We ran HSE06 on r2SCAN geometries on an O atom (bonded to 2 Ga and 1 Zn; 3.48 Å from the defect) at interstitial H (charge +1; as a hydroxyl; nearest metals Ga at 2.3 Å, Ga at 2.6 Å, In at 2.7 Å, Ga at 2.9 Å and Ga at 3.1 Å) in a-InGaZnO4 at a low density of 4.75 g/cm³ (remark: such values missed their lab check; a learned potential made the glass; includes a lasting rearrangement of the glass) and found that its C_Q(¹⁷O) is 6.30 MHz.